{"formula": "AsMnRu", "sg": "P6̄2m", "xc": "DFT (r2SCAN)", "crystallographic density D_x [g/cm3]": 8.66, "energy relative to competing phases [meV atom⁻¹]": -73, "atomization energy per atom [eV per atom]": 4.52, "electronic DOS g(E_F) [per eV per atom]": 0.20}
{"formula": "B₂₄InRu₁₅", "sg": "P3m1", "xc": "DFT (r2SCAN)", "net magnetic moment μ [μ_B/atom]": 0.00}
{"formula": "anatase (titanium(IV) oxide)", "xc": "hybrid DFT (HSE06)", "theoretical smallest valence-to-conduction band separation at the same k-point [eV]": 3.99, "expt.": "smallest direct gap 3.5 eV (anatase)"}
{"formula": "Gd₂In₃Sn₃", "sg": "Pmmm", "xc": "r²SCAN+rVV10", "atomic volume [Å³/atom]": 25.0}
{"formula": "dititanium trisulfide", "sg": "C2/m", "xc": "r²SCAN+rVV10", "bulk elastic modulus [GPa]": 88}
{"formula": "IrLa₆O₁₂", "sg": "R3̄", "xc": "r²SCAN+rVV10", "atomic volume [Å³/atom]": 15.9}
{"formula": "InSb₃Se₆", "sg": "P2₁/m", "xc": "r²SCAN+rVV10", "atomic volume [Å³/atom]": 27.6}
{"formula": "HoPdGa4", "sg": "Cmcm", "xc": "DFT (r2SCAN)", "remark": "4f moments left out", "net magnetic moment μ [μ_B/atom]": 0.00}